HCOOH* dissociation into HCO* and OH* on F-precovered Mo(110) (7.1 F/nm²), 1.12 nm² cell
functional: harmonic transition-state theory on optB88-vdW//rev-vdW-DF2
remark: the same calculation in rev-vdW-DF2 missed its lab check on clean surfaces' barriers; the layer rearranges into a higher form than its reference, and a lower one may exist; the barrier may be too high, as the path starts above the reactants' lowest state
log10 of the forward rate constant in s⁻¹ (200 °C): 9.1
log10 of the forward rate constant in s⁻¹ (300 °C): 9.8
log10 of the forward rate constant in s⁻¹ (400 °C): 10.4
log10 of the backward rate constant in s⁻¹ (300 °C, per site at unit coverages): -1.0

a-In–Ga–Zn–O with cation ratio In:Ga:Zn = 2:1:1, O atom (bonded to 1 In and 2 Ga; 3.80 Å from the defect) at interstitial H (charge -1; as a hydroxyl; nearest metals Zn at 2.1 Å, Zn at 2.3 Å, Ga at 2.3 Å, In at 2.7 Å and In at 3.0 Å)
functional: DFT (r2SCAN)
remark: not checked against measurements; a learned potential made the glass; it may ionize in a larger cell; metals trap two of the electrons, and in HSE06 such forms are almost never as stable as charge +1; without the cell's charged background, about 0.2 eV higher per unit of positive charge; with the core hole its sign may differ
initial-state O 1s binding-energy shift (relative to its element's mean in the defect-free film): -0.33 eV
initial-state O 1s binding-energy shift (relative to the same atom without the defect): -0.19 eV

gadolinium-doped Al<sub>0.67</sub>Sc<sub>0.33</sub>N, rocksalt phase, doping level 8.33% of cation sites, stress-free, one quasi-random Al28Sc16Gd4N48 cell
functional: HSE06 on r²SCAN+rVV10 geometries
remark: this method missed its lab check; 4f levels left out
calculated band gap (counting any defect levels): 2.02 eV

amorphous SiO<sub>2</sub> film surface with an areal OH density of 4.1/nm², reaction [C2H3O2]* + Mo(NMe2)4 → NMe2* + [C2H3O2]Mo(NMe2)3 (Mo(NMe2)4 = tetrakis(dimethylamido)molybdenum) at a full inhibitor layer of acetic acid (bound by AcOH + OH* → C2H3O2* + H2O; 3.4 per nm²), 1.45 nm² cell, gas at 10 Pa
functional: transition-state theory on rev-vdW-DF2//r²SCAN+rVV10
remark: not checked against measurements; an unconfirmed saddle; one patch of a glass that a learned potential made; the slab has a lower form; with estimated vibrations
log10 of the net rate per site in s⁻¹, ignoring competing reactions (150 °C): -7.2
log10 of the net rate per site in s⁻¹, ignoring competing reactions (250 °C): -6.7
log10 of the net rate per site in s⁻¹, ignoring competing reactions (350 °C): -6.4

an isolated pair of neutral Sb and Ta atoms, lowest electronic state found
functional: scalar-relativistic r²SCAN
energy of the next electron configuration found above the lowest (0.4 Å apart): 0.01 eV
energy of the next electron configuration found above the lowest (0.45 Å apart): 0.98 eV
energy of the next electron configuration found above the lowest (1 Å apart): 0.90 eV
energy of the next electron configuration found above the lowest (1.1 Å apart): 0.10 eV
energy of the next electron configuration found above the lowest (1.2 Å apart): 0.26 eV
energy of the next electron configuration found above the lowest (1.3 Å apart): 0.17 eV

layered hexagonal (held flat) Al0.67Sc0.33N with Ga on 8.33% of the cation sites, clamped to the wurtzite phase's (0001) plane at -2% biaxial strain, one quasi-random Al28Sc16Ga4N48 cell
functional: HSE06 on r²SCAN+rVV10 geometries
remark: not checked against measurements
energy relative to the wurtzite film: 390.7 meV per formula unit

aqueous Al-Sb scission with HF as the etching species (Al(OH)<sub>2</sub>(H<sub>2</sub>O)-SbH<sub>2</sub> cluster for AlSb), 3 further explicit waters, etchant at 1 mol/L, a path on which the metal first binds the new group
functional: ωB97M-V/SMD//B3LYP-D4
remark: this method missed its lab check; includes the metal's uptake of water; the metal may hold too few waters
Gibbs energy of the product complex relative to the separated reactants (25 °C): -116.4 kJ/mol

Cl/NH-terminated β-Si<sub>3</sub>N<sub>4</sub>(0001) (6.0 Cl/nm², 6.0 NH/nm²), etch step (*N)2(*NH)SiCl + H2O(g) → (*N)2(*NH)Si(OH) + HCl(g) (H2O replacing Cl), 1.50 nm² cell
functional: HSE06-D3(BJ)//r²SCAN+rVV10 with a ωB97M-V cluster correction
remark: r2SCAN+rVV10 missed its lab check on barriers
activation barrier (from the adsorbed state): 1.41 eV
transition-state energy (relative to the separated reactants): 1.26 eV
reverse barrier (from the adsorbed products): 1.72 eV
overall barrier (largest rise from any state to a later one, desorption included): 1.41 eV

As3 Ba1 [C2/m], r2SCAN structure, axes c < b < a
functional: r²SCAN+SOC
remark: without dispersion, so weakly bound layers or chains may lie too far apart; its Fermi surface is small, so slight doping could change this greatly; it has a gap, or nearly one, in some functional, so may be no metal
product ρλ of resistivity and mean free path (constant mean free path, from the conductivity's mean over directions): 403 ×10⁻¹⁶ Ω m²

CH3CNHC adsorbed on Ru(10-15)
functional: rev-vdW-DF2
net Bader charge on the adsorbate: -0.58 e
work function change on adsorption (one adsorbate per 1.35 nm²): -0.50 eV
highest harmonic wavenumber of the adsorbate: 3319 cm-1

zinc-blende GeSi, Er replacing Ge
functional: hybrid DFT (HSE06)
distance from the Er atom to its nearest neighbour, Si (charge +1): 2.68 Å
displacement of the Er atom from the lattice site (charge +1): 1.03 Å
distance from the Er atom to its nearest neighbour, Si (charge 0): 2.71 Å
displacement of the Er atom from the lattice site (charge 0): 1.06 Å
distance from the Er atom to its nearest neighbour, Si (charge -1): 2.74 Å
displacement of the Er atom from the lattice site (charge -1): 1.05 Å

an isolated pair of neutral Re and Pt atoms, lowest electronic state found, classical scattering by the repulsive part of the potential, by centre-of-mass energy
functional: scalar-relativistic PBE0
remark: not checked against measurements
momentum-transfer cross section (at 100 eV): 5.30 Å²
momentum-transfer cross section (at 300 eV): 3.63 Å²
momentum-transfer cross section (at 1000 eV): 2.21 Å²
momentum-transfer cross section (at 3000 eV): 1.31 Å²

model Ru native oxide: disordered RuO<sub>2</sub> overlayer on Ru(0001), 3.8 OH per nm², reaction O-H* + MoOCl4 → O-MoOCl3* + HCl, 1.57 nm² cell
functional: rev-vdW-DF2//r²SCAN+rVV10
remark: r2SCAN+rVV10 missed its lab check on barriers; its electronic state is in doubt; one patch of a glass that a learned potential made; other bonds change too
transition-state energy (relative to the separated reactants): -1.15 eV

gas-phase dissociative electron attachment e⁻ + SiCpH2 → SiCpH⁻ (rearranged) + H
functional: CCSD(T)//ωB97X-D3(BJ)
remark: not checked against measurements
thermochemical threshold energy at 0 K: 1.66 eV

vacuum-separated HfO<sub>2</sub> (001) slab containing 6 cation layers and constructed from the monoclinic structure (space group P21/c), at -1.5% biaxial strain, bare
functional: HSE06 on r²SCAN+rVV10 geometries
remark: not checked against measurements; the k-mesh can miss a band edge
electron affinity (from the bulk band edge, mean of both faces): 2.96 eV

Al1 N1 [P6<sub>3</sub>mc], wurtzite structure, in compression along [10-10], other stresses relaxed
functional: HSE06 on r²SCAN geometries
remark: on a coarse k-mesh that may miss the band edges
band gap (at r2SCAN's highest stress): 5.13 eV

seventh transition state in the aqueous cleavage of the Si-N bond of Si(NH2)3-NHSiH3 (a cluster model of silicon nitride) by water (helped by H2SO4), 3 further explicit waters, etchant at 1 mol/L, its parts already together, associative path; at this point: Si-N breaks
functional: ωB97M-V/SMD//B3LYP-D4
Si-N Wiberg bond order (bond to the leaving group): 0.11
intrinsic atomic orbital charge on the central Si: 1.80 e
intrinsic atomic orbital charge on the leaving N: -1.02 e

hexagonal BN, C on the N site (CN), at the measured lattice, charge -1, atom: B with 1 C at 1.46 Å and 2 N at 1.47 Å, 1.5 Å from the defect
functional: PBEsol ΔSCF on r²SCAN geometries
remark: such values missed their lab check, which had only other elements
core-level B 1s binding-energy shift (relative to the perfect crystal): -2.74 eV

tetragonal GeO<sub>2</sub>, Ge monovacancy adjacent to an O monovacancy (VGe–VO), charge -1, spin 1/2, about Cs symmetry, nucleus: Ge with 6 O at 1.78 to 1.95 Å, 3.34 Å from the atom with the most spin, mean of 2 alike
functional: hybrid DFT (HSE06)
remark: the isotropic part lacks core polarization
principal ⁷³Ge hyperfine value (smallest in size): 0.81 MHz
principal ⁷³Ge hyperfine value (middle in size): 1.02 MHz
principal ⁷³Ge hyperfine value (largest in size): 1.06 MHz

clean Si0.75Ge0.25(001)-2×1, band of the Si-H stretch of SiH bonded to Ge and two Si (one mode per cell) at the reacting site after the step SiH2Cl2(g) → SiHCl2* + H* (at the two atoms of one dimer (bare Si and bare Si)), 2.4 nm² cell
functional: rev-vdW-DF2
remark: the product may have lower forms
harmonic wavenumber: 2082 cm-1

SiBr<sub>4</sub>/Co(0001), clean surface, coverage 1.19 per nm², intact
functional: r²SCAN+rVV10
remark: this method missed its lab check; at best metastable, as a reacted form is lower in r2SCAN+rVV10
adsorption energy (negative if bound): -0.79 eV

Ga2 Y1 [P6/mmm], r2SCAN structure
functional: DFT (r2SCAN)
remark: the lattice has imaginary phonons at 295 K in one or more functionals
mean Fermi velocity: 7.30 ×10⁵ m/s

wurtzite ZnO [P63mc, hexagonal], substitutional boron on the zinc site, defect charge +1, conc. 1E20 cm-3, temp. 300 K, relaxation-time approx., w/o free-carrier scattering
functional: HSE06 (partly with r²SCAN force constants) + T-matrix and Boltzmann transport
remark: the same calculation in r2SCAN missed its lab check on dopants that give free carriers; the defect's scattering is probably a little low
phonon frequency (below which 50% of the heat is carried): 1.8 THz
phonon mean free path (below which 50% of the heat is carried): 180 nm

non-crystalline InGaZnO<sub>4</sub> formed by cooling at 270 kelvin per picosecond, Ga atom (bonded to 4 O; 2.71 Å from the defect) at interstitial H (charge +1; as a hydroxyl; nearest metals Ga at 2.5 Å, Ga at 2.6 Å, Ga at 2.7 Å, In at 2.8 Å and Zn at 2.8 Å)
functional: HSE06 on r²SCAN geometries
remark: such values missed their lab check; a learned potential made the glass
quadrupole coupling C_Q of ⁷¹Ga: 20.6 MHz

appearance of H⁺ from gaseous GaHBr under electron impact (co-products: GaBr + 2 e⁻)
functional: ωB97M-V//ωB97X-D3(BJ)
remark: not checked against measurements
thermochemical threshold energy at 0 K: 14.40 eV

hydroxylated bixbyite In<sub>2</sub>O<sub>3</sub>(111) with 3.4×10¹⁴ cm⁻² bridging OH groups, reaction O-H* + Hf(NEtMe)4 → O-Hf(NEtMe)3* + HNEtMe (first ligand exchange), 1.78 nm² cell
functional: RPBE//r²SCAN+rVV10
remark: r2SCAN+rVV10 missed its lab check on barriers; a barrierless path may exist
activation barrier (from the adsorbed state): 0.10 eV
transition-state energy (relative to the separated reactants): 1.15 eV
reverse barrier (from the adsorbed products): 0.43 eV
overall barrier (largest rise from any state to a later one, desorption included): 1.15 eV

amorphous MoO<sub>3</sub> with 4.1 × 10¹⁴ OH/cm² (model of Mo native oxide), HfCl4 adsorbed on a full inhibitor layer of acetylacetone (enol) (bound by Hacac + OH* → C5H7O2* + H2O; 4.1 per nm²), 1.46 nm² cell
functional: rev-vdW-DF2//r²SCAN+rVV10
remark: not checked against measurements; one patch of a glass that a learned potential made; the inhibitor has turned some surface atoms into loose molecules, and may etch
molecular adsorption energy (negative if bound): -1.21 eV

clean NiAl(110) surface, O atom (in Cl3MoO; bonded to Mo, and to Al of the surface) of reacted MoOCl4 (split into Cl3MoO (on Al and Ni) and Cl (on Al and Ni)), coverage 1.08 per nm²
functional: r²SCAN on r²SCAN+rVV10 geometries
remark: other products may be lower
Bader charge of O (ground state): -1.12 e
Bader charge of O (with the core hole, counting its charge): -0.79 e
adsorbate's gain of Bader electrons with the core hole (which overstates the charge transfer): 0.86

amorphous In-Zn oxide (In:Zn = 1:5), O atom (bonded to 1 In and 3 Zn at 1.89 to 2.41 Å), defect-free, quenched sample 2
functional: LAK on r²SCAN geometries
remark: such values missed their lab check; a learned potential made the glass
quadrupole coupling C_Q of ¹⁷O: 3.66 MHz

Ru(EtCp) adsorbed on Al-terminated RuAl(100)
functional: rev-vdW-DF2
shortest bond from adsorbate Ru to surface Al: 2.50 Å
shortest bond from adsorbate Ru to surface Ru: 2.94 Å
longest C-C bond length within the adsorbate: 1.53 Å
longest Ru-C bond length within the adsorbate: 2.27 Å

In2O3 (Ia-3) with Ge on 3.12% of the In sites (9.5×10²⁰ cm⁻³), periodic array of neutral dopants, site beside 6 O, at the undoped r2SCAN lattice, site symmetry -3, no spin-orbit coupling
functional: HSE06 on r²SCAN geometries
remark: not checked against measurements; another form is close in energy, and other methods may prefer it
Fermi level above the conduction band edge (undoped host with as many electrons in rigid bands): 1.201 eV
density of states at the Fermi level (undoped host with as many electrons in rigid bands): 1.5e+21 per eV per cm³

decomposition of adsorbed MoO<sub>2</sub>Cl<sub>2</sub> to adsorbed MoOCl<sub>2</sub> and adsorbed O on silicon-terminated tetragonal MoSi<sub>2</sub>(112) with 7.3 preadsorbed oxygen atoms per square nanometer, 1.24 nm² cell
functional: rev-vdW-DF2
remark: this method missed its lab check on clean surfaces' barriers; the layer has a lower arrangement that the search missed; the surface itself rearranges; may include a further rebuilding of the surface; only an estimate, as no saddle converged; the clean surface's value is doubtful
energy of the transition state less that on the clean surface, both relative to the gas: -0.51 eV